Calculated properties

Sr2RuH4 (I4/mmm) was studied in hybrid DFT (HSE06), where its calculated minimum vertical gap between the valence and conduction bands equals 0.77 eV.
GeRb4Se4 (P42/nmc) was studied in DFT-PBE, where its crystal density equals 3.54 g/cc, its energy above the lowest-energy combination of other phases equals -16 meV per atom and its cohesive energy equals 2.92 eV/atom.
Within hybrid DFT (HSE06), LaLiMgSb2 (P3m1) is found to have a calculated bandgap energy of 0.97 eV.
B2PdS4 (I4/m) was studied in r2SCAN+rVV10, where its magnetization M equals 0.00 μB/atom.